First-principles data

PBEsol run on Ba2SrNa [P4mm] (remark: doubtful) finished: phonon-limited basal-plane resistivity at 300 K = 66.30 μΩ·cm, c-axis ρe-ph at 300 K = 133.8 μΩ·cm, λep = 0.347, electron MFP at 300 K = 5.329 nm